Calculated properties

a shorted capacitor of polar (Pca21) Hf0.5Zr0.5O2 (001) between HfN(110) electrodes, 8 cation planes thick, ordered alloy, rock-salt HfN strained to fit the film, abrupt single-domain model, polarization counted from cubic fluorite, at the interface that the polarization points away from by r2SCAN+rVV10 (remark: not checked against measurements; the electrode is strained by up to 5.1%; the film reconstructed here) -> areal number density of film Zr to electrode N contacts 2.5 per nm², minimum distance between Zr in the film and N in the electrode 2.08 Å, mean contact distance between the film's zirconium and the electrode's nitrogen atoms 2.13 Å, areal number density of film O to electrode Hf contacts 15.1 per nm², minimum distance between O in the film and Hf in the electrode 2.11 Å, mean contact distance between the film's oxygen and the electrode's hafnium atoms 2.18 Å